DFT results

crystal	case	method	remark	non-dissociative adsorption energy (negative if bound) [eV]
clean amorphous HfO2	bis(ethylcyclopentadienyl)ruthenium adsorbed, lateral cell area: 1.19 nm²	HSE06-D3(BJ)//r²SCAN+rVV10	not checked against measurements; crowded by its periodic images; one patch of a glass that a learned potential made	-1.67
clean CoSi2(111) whose top three atomic planes are Si, Co and Si, in that order	MoCl5 adsorbed on a full inhibitor layer of aniline (bound by aniline → C6H6N* + H*; 3.6 per nm²), less one molecule per cell,, lateral cell area: 1.10 nm²	r²SCAN+rVV10	not checked against measurements; includes a rearrangement of the surface	-2.53
amorphous SiO2 with 4.1 OH per nm²	MoCl5 adsorbed on a full inhibitor layer of phenol (bound by phenol + OH* → C6H5O* + H2O; 4.1 per nm²), 1.45 nm² cell	optB88-vdW//r²SCAN+rVV10	not checked against measurements; one patch of a glass that a learned potential made; the slab has a lower form	-0.88
native cobalt oxide, modelled as wurtzite CoO(0001) with 5.7 bridging OH/nm²	tricarbonyl(trimethylenemethane)ruthenium adsorbed on a full inhibitor layer of 3-hexyne (bound by hexyne + H* → C6H11*; 2.8 per nm²), lateral cell area: 1.40 nm²	optB88-vdW//r²SCAN+rVV10	not checked against measurements; this method nearly closes the oxide's gap	-0.51
clean TiN(100)	WOCl4 adsorbed on a full inhibitor layer of aniline (bound by aniline → C6H6N* + ½ H2; 4.5 per nm²), lateral cell area: 1.78 nm²	r²SCAN+rVV10	not checked against measurements; the adsorbed precursor is ionized, so this holds only at about one per cell	-0.97
bare Cu(110) surface	tetrakis(dimethylamido)hafnium adsorbed on a full inhibitor layer of aniline (bound by aniline → C6H6N* + ½ H2; 3.7 per nm²), lateral cell area: 1.08 nm²	r²SCAN+rVV10	not checked against measurements	-0.79
bare Ru(0001) surface	TiBr4 adsorbed on a full inhibitor layer of aniline (bound by aniline → C6H6N* + ½ H2; 1.9 per nm²), less one molecule per cell,, lateral cell area: 1.57 nm²	r²SCAN+rVV10	not checked against measurements; a better pose may have been missed	-1.40
bare W(110) surface	NH3 adsorbed on a full inhibitor layer of aniline (bound by aniline → C6H6N* + ½ H2; 2.7 per nm²), lateral cell area: 1.48 nm²	r²SCAN+rVV10	this method missed its lab check on layers' densities and losses; includes a rearrangement of the surface	-0.41
amorphous Si3N4 surface with 4.3 NH2 nm⁻² and 4.3 NH nm⁻²	tris(acetylacetonato)iridium adsorbed, lateral cell area: 2.33 nm²	optB88-vdW//r²SCAN+rVV10	not checked against measurements; one patch of a glass that a learned potential made; the slab has a lower form	-1.22
clean amorphous Al2O3	tricarbonyl(2,3-dimethylbutadiene)ruthenium adsorbed, lateral cell area: 1.11 nm²	optB88-vdW//r²SCAN+rVV10	not checked against measurements; one patch of a glass that a learned potential made	-1.32